atomic Kr (one atom) on free-standing graphene with a single-ring hexavacancy lined by 6 N atoms in place of its rim carbons by r2SCAN+rVV10 → zero-point correction to the energy relative to the free gas (at the transition state for passing through) 0.020 eV
HfCp(NMe2)3 adsorbed on α-cristobalite SiO2(101) with 4.9 Si-CH3 per nm², molecular adsorption, coverage 0.61 nm⁻² by ωB97M-V//r2SCAN+rVV10 (remark: not checked against measurements) → adsorption energy (negative if bound) -0.74 eV
amorphous InGaZnO4, O atom (bonded to 2 Ga and 1 Zn; 3.92 Å from the defect) at interstitial H (charge -1; as a hydroxyl; nearest metals Zn at 2.3 Å, Zn at 2.5 Å, Zn at 2.6 Å, In at 2.7 Å and Ga at 3.3 Å) by LAK on r2SCAN geometries (remark: such values missed their lab check; a learned potential made the glass; it may ionize in a larger cell; metals trap two of the electrons, and in HSE06 such forms are almost never as stable as charge +1) → quadrupole coupling C_Q of ¹⁷O 5.06 MHz
hydroxylated monoclinic HfO2(-111), with 2.3 terminal OH and 2.3 bridging OH per nm², band of the bend of OH bonded to Hf (mixed with the torsion of OH bonded to Hf; 2 modes per cell) at the reacting site before the step Mo(CO)6 → Mo(CO)5* + CO, 1.3 nm² cell by DFT (PBEsol) (remark: not checked against measurements; less sure, as it couples to atoms that were held) → infrared intensity (per cell, field normal to the surface) 42 km/mol
NH adlayer on the Al-terminated Al3Ta(110) surface, 1.4 nm² surface supercell by rev-vdW-DF2 (remark: not checked against measurements; the surface itself rearranges; lies above a mixture of thinner and denser layers in rev-vdW-DF2) → mean formation energy per adsorbate (8.6 per nm², against NH3(g) and H2(g)) -0.68 eV
Y_Hf–V_O complex at the 180° (110) domain wall in orthorhombic Pca2_1 HfO2, with the tetragonal pattern reversed and the polar layers in register, charge +1, defect at (0, 0, 0) and (0.25, -0.25, 0.25) of the non-polar parent's cell, 3-fold O site, one defect per 73 Å² of wall by HSE06 on r2SCAN+rVV10 geometries (remark: not checked against measurements; uncorrected for its images' field, which can attract the wall) → binding energy to the wall (positive if they attract) 1.170 eV, size of its energy difference between the two domains 0.001 eV
(2×2)-O/Ru(0001) (0.25 ML, hcp hollow), B atom (bonded to 3 H, and to 3 Ru of the surface) of intact adsorbed BH3, adsorbed at an areal density of 0.99/nm² by r2SCAN+rVV10 (remark: at best metastable, as a reacted form is lower) → shortest bond length B-H 1.20 Å, longest bond length B-H 1.36 Å, shortest bond length B-Ru (to the surface) 2.17 Å, longest bond length B-Ru (to the surface) 2.24 Å, height above the adsorbate-free surface's top heavy atom 0.5 Å
reaction TiCl2* + H* → TiCl* + HCl* on Si/Ti-terminated C54-TiSi2(131) (axes a < b < c) by optB88-vdW//rev-vdW-DF2 (remark: the same calculation in rev-vdW-DF2 missed its lab check; freeing the products takes more than this barrier; the saddle is mainly another motion than the bond's breaking; a reactant or product has no intact minimum) → activation barrier from the separately adsorbed reactants 3.00 eV
amorphous In-Ga-Zn oxide (In:Ga:Zn = 5:1:6), Zn atom (bonded to 4 O; 3.87 Å from the defect) at an O vacancy holding one H (charge +1; as H on metal; the missing O was bonded to 2 In and 2 Zn; nearest metals Zn at 2.2 Å, In at 2.2 Å, Zn at 2.6 Å, Zn at 2.6 Å and In at 2.7 Å) by LAK on r2SCAN geometries (remark: such values missed their lab check; a learned potential made the glass) → quadrupole coupling C_Q of ⁶⁷Zn -12.5 MHz
regular O atom near the interface of amorphous Al2O3 on ZnO(11-20), 0.8 Å into the amorphous Al2O3 from interface 2, total charge +1, reaction: O-H → H on another O, sought towards the channel's middle by HISS + transition-state theory with a kT/h prefactor (remark: one path at one site in one model; not checked against measurements) → log10 of the zero-point-corrected forward rate per second (at 125 °C) -2.6, log10 of the zero-point-corrected forward rate per second (at 400 °C) 4.0
the gas-phase reaction SiMe(OH)3 → SiMe(OH)2 + OH by PBE0-D3(BJ) (remark: not checked against measurements) → bond dissociation enthalpy at 298 K 542.9 kJ/mol, reaction entropy at 298 K and 1 bar 161 J/(mol K)
F-covered Mo(110) (0.9 F atoms per nm² on the terrace), etch step *MoOF + *F → MoOF2(g) (the Mo is an adatom, and takes F from the terrace), surface unit cell of 1.12 nm² by r2SCAN+rVV10 (remark: not checked against measurements; the open-shell product is less sure) → overall barrier (largest rise from any state to a later one, desorption included) 5.12 eV
Al3 Ni2 [P-3m1], Ni-rich by 0.2 at.% by RPBE + dilute-defect thermodynamics (remark: the same calculation in r2SCAN missed its lab check on diffusion in compounds; a lower path may exist) → effective activation energy at 300 °C of diffusion by the Al antisite-vacancy pair, formation plus migration (in the basal plane) 4.45 eV, effective activation energy at 300 °C of diffusion by the Ni antisite-vacancy pair, formation plus migration (in the basal plane) 4.63 eV, effective activation energy at 300 °C of diffusion by the divacancy, formation plus migration (in the basal plane) 4.27 eV
(2×1)-reconstructed silicon (100) surface with one chlorine atom bonded to each dimer atom, one impact of a neutral 50 eV Ar atom, incident along the normal, on a line that passes 1.91 Å from Si 1.2 Å below the top and 0.14 Å from Si 2.5 Å below the top, slab at 0 K, at the moment of the greatest force on the projectile by r2SCAN molecular dynamics (remark: one trajectory, not a mean) → force on the projectile 70.7 eV/Å, distance from the projectile to the nearest Si atom 1.38 Å, kinetic energy of the projectile 16.27 eV
methyl-terminated OSG (SiCOH) with Me/Si = 1.0 (Si22C22O33H66 cell), one N2 molecule, at the transition state in the bottleneck of one simulation cell, centered 1.95 Å from the nearest atom of the unperturbed glass, shortest contact N···H 2.54 Å by r2SCAN+rVV10 (remark: the glass is a bond-switching model; the top is approximate, as no saddle converged) → harmonic wavenumber of the guest with the glass held still (highest mode) 2500 cm-1, harmonic wavenumber of the guest with the glass held still (2nd highest mode) 150 cm-1, harmonic wavenumber of the guest with the glass held still (3rd highest mode) 130 cm-1, harmonic wavenumber of the guest with the glass held still (4th highest mode) 90 cm-1, harmonic wavenumber of the guest with the glass held still (5th highest mode) 60 cm-1
amorphous Si3N4 with 4.3 NH2 and 4.3 NH per nm², RuO4 adsorbed on a full inhibitor layer of 2,2,6,6-tetramethyl-3,5-heptanedione (enol) (bound by Hthd + NH2* → C11H19O2* + NH3; 1.7 per nm²), less one molecule per cell,, 1.16 nm² cell by transition-state theory on r2SCAN+rVV10 (remark: not checked against measurements; one patch of a glass that a learned potential made; the reference layer relaxed to a lower form; the slab has a lower form; with estimated vibrations) → Arrhenius activation energy of molecular desorption (250 °C) 0.67 eV, log10 of the prefactor of molecular desorption in s⁻¹ (250 °C) 15.4, log10 of the rate constant of molecular desorption in s⁻¹ (150 °C) 7.4, log10 of the rate constant of molecular desorption in s⁻¹ (250 °C) 8.9, log10 of the rate constant of molecular desorption in s⁻¹ (350 °C) 10.0
bare Co(0001), ordered monolayer of the phosphonic acid C12H27O3P (R-PO(OH)2 → RPO3* + H2, R = dodecyl) by optB88-vdW on rev-vdW-DF2 geometries (remark: not checked against measurements; a small difference, which magnifies errors) → reaction energy per added molecule (on going from 3.17 to 3.81 per nm², negative if favourable) -0.9 eV, reaction energy per added molecule (on going from 3.81 to 4.76 per nm², negative if favourable) -5.4 eV
N segregant at the Σ11 (113)[1-10] STGB in fcc Rh, solute coverage of one atom per 0.84 nm² by r2SCAN meta-GGA (remark: not checked against measurements) → free-surface segregation energy from an interstitial site in bulk Rh (negative if bound) (solute at its most stable site on either fracture surface) -2.27 eV
Cu [Fm-3m], suspended 0.57 nm diameter [111]-oriented nanowire, 14-atom repeat unit, axial transport at 300 K by RPBE on rescaled r2SCAN geometries (remark: not checked against measurements; very sensitive to the Fermi level) → ballistic conductance 1.92 G₀, ballistic conductance per cross-sectional area 0.546 ×10¹⁵ S/m², ratio to the bulk's ballistic conductance per area 0.512, ratio to the bulk's conductivity (at the same constant relaxation time) 0.241
N segregant at the Ta-terminated Mo(110)/WC-type TaN(0001) coincidence interface, areal solute density 1/1.05 nm⁻², commensurate 15:14 surface cells, θ = 0.4°, ε(TaN) = 1.4%, -0.7% by DFT (PBEsol) (remark: the same calculation in r2SCAN missed its lab check; an idealized interface, with no sites tried inside the TaN) → Rice-Wang change in the work of separation per solute atom (negative if embrittling) (solute on the Mo fracture surface) -0.07 eV
bare α-Al2O3(0001), F atom (bonded to C, and to Al of the surface) of intact adsorbed CHF3, coverage 0.73 per nm² by r2SCAN+rVV10 → bond length F-C 1.46 Å, bond length F-Al (to the surface) 1.94 Å, height above the adsorbate-free surface's top heavy atom 2.1 Å
the gas-phase ion-pair formation e⁻ + CF3CHFCHF2 → CF3CHFCHF⁺ + F⁻ + e⁻, parent molecule: 1,1,1,2,3,3-hexafluoropropane by CCSD(T)//ωB97X-D3(BJ) (remark: not checked against measurements) → thermochemical threshold energy at 0 K 10.68 eV
silicon–nitrogen bond rupture in a cluster model of polysilazane or hydrogen-rich nitride, SiH(NH2)2-NHSiH3, on reaction with the HF2⁻ anion in aqueous media, 3 added explicit waters, c(etchant) = 1 mol/L, along the associative path by B3LYP-D4/C-PCM (remark: this method missed its lab check; probably overstates the barrier, as another protonated group would leave first; ωB97M-V's Si-N barriers are far below those from measured etch rates) → Gibbs energy rise at 25 °C (between the two points that set ωB97M-V's barrier) 69.8 kJ/mol
θ-TaN [P-6m2], Ga on Ta's site by DFT (PBEsol) (remark: not checked against measurements) → change in formation energy at a hydrostatic volume change of -1.5% 5 meV, change in formation energy at a hydrostatic volume change of +1.5% -16 meV, change in formation energy at -2% biaxial strain in the (001) plane -118 meV, change in formation energy at +2% biaxial strain in the (001) plane 6 meV, change in formation energy at -1% strain under uniaxial stress along [100] -8 meV, change in formation energy at +1% strain under uniaxial stress along [100] 16 meV